Crystal  Space group  Case  Theory  Remark  Result  lab value
Y3CoGa10  Pmmm, orthorhombic  -  PBE  -  enthalpy of formation -0.49 eV per atom  -
Ta3W2Ru5  P2/m, monoclinic  16 GPa  PBE  -  largest W–ligand distance in the first coordination shell 2.943 Å; ΔV/V0 -5.200 %  -
TaNb2Ru9  P4/mmm, tetragonal  -0.8% strain applied along the [110] axis  LDA  -  electronic density of states near the Fermi level (within about 0.4 eV) 1.117 states/eV per atom  -
CaCu2Si2  I4/mmm, tetragonal  -  PBEsol  -  lowest optical phonon frequency at Γ (imaginary shown as negative) 106.6 1/cm  -
Li4H4SeSO10  P1, triclinic  -1% strain applied along the [100] axis  PBEsol  -  elastic strain energy 0.272 meV per atom; stress along the uniaxial loading direction (positive for tension) -0.447 GPa  -
Ti2VC3  Immm  -  TPSS  -  electronic density of states near the Fermi level (within about 0.2 eV) 0.326 states/eV per atom  -
CoRu3Si4  Pm, monoclinic  -  optB88-vdW  -  electronic density of states near the Fermi level (within about 0.2 eV) 0.634 states/eV per atom; near-EF spin polarization 0.61 %; maximum local spin moment 0.380 Bohr magnetons  -
fluorite iridium dioxide  -  -  optB88-vdW  -  enthalpy of formation -0.80 eV per atom  IrO2 (P42/mnm): formation enthalpy = -249.4 kJ/mol, or -0.8615 eV/atom
ordered Hg0.5Zn0.5Te  R3m, rhombohedral  -  LDA  -  density ρ 7.147 g/cc; average nearest-neighbour interatomic distance 2.654 Å; lattice parameter along the a axis 4.403 Å; length of lattice vector c 21.64 Å; ⟨d⟩ from the Hg site to its 4 NNs 2.763 Å  -
TaCoAl10  R-3, rhombohedral  -  PET-OMat-S (machine-learned potential)  without LO-TO splitting  top zone-centre optical mode 392 1/cm  -
Y4AgHg2Ga  R-3m, rhombohedral  -  r²SCAN  -  calculated energy band gap 0.00 eV  -
AsCuS2  P3m1  -  WC  -  atomic volume 18.1 Å³/atom  -